Simulation summary

When ordered ZnI₀.₅Cl₁.₅ [Pmm2] is calculated with r²SCAN+rVV10, the nearest-neighbour Zn–Cl distance is 2.28 angstrom and the nearest-neighbour Zn–I distance is 2.58 angstrom.
When Hf2RuGa2 [P4/mbm] is calculated with DFT-r2SCAN, the Ga–Ga nearest-neighbor distance is 2.47 angstrom, the nearest-neighbour Ru–Ga distance is 2.62 angstrom and the nearest-neighbour Hf–Ga distance is 2.65 angstrom.